DFT results

With r²SCAN, we obtain for Ni3P in Pnma a reflectivity at 450 nm of 41 %, a reflectivity at 550 nm of 53 %, a reflectivity at 633 nm of 60 % and a reflectivity at 650 nm of 61 %.
With r²SCAN shifted to the HSE06 gap, we obtain for K2Nd(NO3)5·2H2O in Fdd2 (remark: 4f levels left out) a photon energy at which the direct absorption coefficient reaches 1 μm⁻¹ of 5.64 eV, a calculated absorption onset energy minus bandgap of 0.04 eV, a photon energy at which the direct absorption coefficient reaches 10 μm⁻¹ of 6.51 eV, an α at 589 nm (direct transitions only) of 0.00 per μm and a η_max of an ideal 0.5 μm thick solar cell (direct transitions only) of 0.0 %.
Calculations on Ga5InZn in P4/mmm with r²SCAN yield a hyperbolic bandwidth of 0.00 eV and an avg. Im ε_inter for λ from 800 to 2500 nm of 83.
Calculations on HfIn in C2/m with r²SCAN yield an imaginary dielectric function ε2 (interband only) at 3 eV of 17 and an imaginary dielectric function ε2 (interband only) at 5 eV of 8.7.
Calculations on Sc3Pt2Zn in P-3m1 with r²SCAN yield an imaginary dielectric function ε2 (interband only) at 3 eV of 5.3 and an imaginary dielectric function ε2 (interband only) at 5 eV of 13.
With r²SCAN, we obtain for B2H2In2Na2O18P4 in P2_1/c a B 2p PDOS per atom integrated over occupied states of 1.1, a VBM-referenced center of mass of the occupied B 2p partial DOS of -6.32 eV, a P 3p PDOS per atom integrated over occupied states of 1.1, a VBM-referenced center of mass of the occupied P 3p partial DOS of -4.98 eV, an O 2p PDOS per atom integrated over occupied states of 5.0 and a VBM-referenced center of mass of the occupied O 2p partial DOS of -2.72 eV.
With r²SCAN+rVV10, we obtain for KTl2RuBr6 in R-3 a magnitude of the Ru spin magnetic moment with spin-orbit coupling of 0.75 μ_B.
With r²SCAN, we obtain for Co7Ta6 in R-3m a DOS at the Fermi level (SOC included) of 0.84 per eV per atom and a SOC-corrected cohesive energy of 6.09 eV atom⁻¹.